Simulation summary

Crystal	Space group	Functional	Formation energy [eV per atom]
KSb₄F₁₃	#87	r2SCAN+rVV10	-2.6
Li₂BeO₂	#122	r2SCANh	-2.4
Cs4Sb2I3Cl9	Cm	HSEsol	-1.4
Fe₃AlO₆	#33	HSE06	-2.1
BeClF	#9	r2SCANh	-2.6
Bi₂CuO₄Br	#12	r2SCAN+rVV10	-1.1
MgHgF4	Cmmm	HSE06	-2.5
Sr2CuO2F2	I4/mmm	r2SCAN	-2.9